Computed values

Calculations on CsCuCl2Br (Cmcm) with PBE (remark: doubtful: it includes the strain energy of another functional's geometry) yield a formation energy of -1.16 eV per atom.